Formula & Space group & Case & Functional & Result \\
\hline
Gd2Os3Ga8Al2 & P4/mbm & - & PBE+U & lattice constant a 8.915 Å; lattice constant c 6.536 Å \\
CoNiGeSi & No. 4 & biaxially strained by +1% in the (001) plane & rev-vdW-DF2 & density of states within about 0.2 eV of the Fermi level 0.493 states/eV per atom \\